Within r2SCAN+rVV10, the reaction (O)2HfCl2* + H2O → (O)2HfCl(OH)* + HCl (co-reactant's ligand exchange; following O-H* + HfCl4 → O-HfCl3* + HCl and then O-H* + O-HfCl3* → (O)2HfCl2* + HCl; the grafted Hf is bonded to two O and one OH of the surface) on amorphous SiO2 with 4.1 OH per nm² (1.45 nm² cell) (remark: not checked against measurements; one patch of a glass that a learned potential made) is found to have a reactant adsorption energy (negative if bound) of -1.14 eV, an energy change on going from the separated reactants to the separated products of 0.35 eV, a ΔE_rxn from the separated reactants to the separated products, at the most favourable site found of 0.26 eV, a product-complex energy relative to the separated reactants (products adsorbed, not yet desorbed) of -0.25 eV and a ΔE_des of the gaseous product of 0.60 eV. The reaction B(CH3)3(g) → B(CH3)2* + CH3* (dissociative adsorption) at two neighbouring rebonded atoms at a step's foot (bare Si and bare Si) on 2×1-reconstructed Si(001) with rebonded SB steps, otherwise H-terminated (4.73 nm² cell) was studied in HSE06-D3(BJ)//r2SCAN+rVV10 (remark: not checked against measurements), where its reactant adsorption energy (negative if bound) equals -0.69 eV and its overall reaction energy, from the separated reactants to the product equals -2.42 eV.